First-principles data

tetragonal AgI₂La₂N₂ (space group I4/mmm) | r2SCAN+rVV10 | ΔEf -1.12 eV per atom
orthorhombic BrCuHgS (space group Pmc2₁) | r2SCAN+D4 | ΔEf -0.37 eV per atom
orthorhombic CoH₄Sc (space group Cmcm) | r²SCAN | ΔEf -0.43 eV per atom
orthorhombic Sm₂Te₃ (space group Pnma) | r²SCAN | ΔEf -1.70 eV per atom
rhombohedral N₄NaScZr₂ (space group R3̄m) | r²SCAN | ΔEf -1.74 eV per atom
rhombohedral Cs₈F₄₈SbTa₇ (space group R3) | r²SCAN | ΔEf -3.43 eV per atom
half-Heusler LiMgSb | r²SCAN | ΔEf -0.49 eV per atom
trigonal AsCuILa (space group P3̄m1) | r²SCAN | ΔEf -1.19 eV per atom
triclinic ordered GaPSe₀.₇₅S₃.₂₅ (space group P1) | r2SCAN+rVV10 | ΔEf -0.48 eV per atom
hexagonal OSSrZn (space group P6₃mc) | r²SCAN | ΔEf -2.05 eV per atom
trigonal CuMg₃Zn₅ (space group P3̄m1) | r²SCAN | ΔEf -0.19 eV per atom
monoclinic BiF₆KRb₂ (space group C2/m) | HSE06 | ΔEf -2.71 eV per atom
InS₂Tl-II | r2SCAN+rVV10 | ΔEf -0.71 eV per atom
hexagonal N₂NbSc (space group P6₃/mmc) | r²SCAN | ΔEf -1.87 eV per atom
Ga3AlSe4 (space group P3m1) | vdW-DF-cx | ΔEf -0.59 eV per atom
cubic BaRa (space group Fd3̄m) | r²SCAN | ΔEf 0.01 eV per atom
tetragonal AlAs₄CuGeSi (space group I4̄) | r²SCAN | ΔEf -0.22 eV per atom
CaPd2Sn (space group Fm-3m) | PBE | ΔEf -0.69 eV per atom
hexagonal AuNa (space group P6₃/mmc) | r²SCAN | ΔEf -0.35 eV per atom
orthorhombic Al₂MgPt (space group Cmcm) | r²SCAN | ΔEf -0.77 eV per atom
cubic Fe₃Ge (space group Fm3̄m) | PBE | ΔEf -0.10 eV per atom
triclinic Li₄O₅Te (space group P1̄) | HSE06 | ΔEf -1.79 eV per atom
Y2TiSiO7 (space group P21) | r²SCAN | ΔEf -3.54 eV per atom
rhombohedral HfSe₆Ti₂ (space group R3̄) | r2SCAN+D4 | ΔEf -1.38 eV per atom